formula; symmetry; functional; result
WVC2; P-6m2; PBEsol; "directionally averaged resistivity–mean free path product 9.788 10⁻¹⁶ Ω m²; ρ_0λ within the basal plane 8.539 10⁻¹⁶ Ω m²; ρ × λ parallel to the c axis 13.83 10⁻¹⁶ Ω m²; ν_H 0.250; longitudinal sound velocity v_l (polycrystalline) 7.532 km/s; shear sound speed (polycrystalline) 4.349 km/s"
AuAg2Sn; P-3m1; PBEsol; "directionally averaged resistivity–mean free path product 8.754 10⁻¹⁶ Ω m²; ρ_0λ within the basal plane 8.150 10⁻¹⁶ Ω m²; ρ × λ parallel to the c axis 10.28 10⁻¹⁶ Ω m²; ν_H 0.395; longitudinal sound velocity v_l (polycrystalline) 3.326 km/s; shear sound speed (polycrystalline) 1.384 km/s"
Ru2RhNi; P3m1; PBEsol; "directionally averaged resistivity–mean free path product 5.588 10⁻¹⁶ Ω m²; ρ_0λ within the basal plane 5.405 10⁻¹⁶ Ω m²; ρ × λ parallel to the c axis 5.992 10⁻¹⁶ Ω m²; ν_H 0.302; longitudinal sound velocity v_l (polycrystalline) 6.337 km/s; shear sound speed (polycrystalline) 3.376 km/s"
AlB2-type VB2; P6/mmm; r2SCAN; "directionally averaged resistivity–mean free path product 7.231 10⁻¹⁶ Ω m²; ρ_0λ within the basal plane 7.932 10⁻¹⁶ Ω m²; ρ × λ parallel to the c axis 6.146 10⁻¹⁶ Ω m²; ν_H 0.164; longitudinal sound velocity v_l (polycrystalline) 11.10 km/s; shear sound speed (polycrystalline) 7.034 km/s"
NbVCN; P3m1; PBEsol; "directionally averaged resistivity–mean free path product 9.585 10⁻¹⁶ Ω m²; ρ_0λ within the basal plane 7.445 10⁻¹⁶ Ω m²; ρ × λ parallel to the c axis 22.55 10⁻¹⁶ Ω m²; ν_H 0.262; longitudinal sound velocity v_l (polycrystalline) 8.752 km/s; shear sound speed (polycrystalline) 4.972 km/s"
TiCuAl2; P4/mmm; PBEsol; "directionally averaged resistivity–mean free path product 12.96 10⁻¹⁶ Ω m²; ρ_0λ within the basal plane 15.31 10⁻¹⁶ Ω m²; ρ × λ parallel to the c axis 9.908 10⁻¹⁶ Ω m²; ν_H 0.235; longitudinal sound velocity v_l (polycrystalline) 6.986 km/s; shear sound speed (polycrystalline) 4.112 km/s"
D022 TaNi3; I4/mmm; r2SCAN; "directionally averaged resistivity–mean free path product 13.41 10⁻¹⁶ Ω m²; ρ_0λ within the basal plane 12.81 10⁻¹⁶ Ω m²; ρ × λ parallel to the c axis 14.79 10⁻¹⁶ Ω m²; ν_H 0.315; longitudinal sound velocity v_l (polycrystalline) 5.552 km/s; shear sound speed (polycrystalline) 2.888 km/s"
LiCu2; P6/mmm; PBEsol; "directionally averaged resistivity–mean free path product 8.223 10⁻¹⁶ Ω m²; ρ_0λ within the basal plane 9.027 10⁻¹⁶ Ω m²; ρ × λ parallel to the c axis 6.981 10⁻¹⁶ Ω m²; ν_H 0.381"